Computed values

Au2BiAsO8 (space group C2, no. 5), +3% uniaxial strain along [100]; HSE06@PBE; calculated smallest direct gap 2.513 eV
CaPbTi2O5Se (space group Amm2, no. 38); HSEsol; calculated smallest direct gap 2.092 eV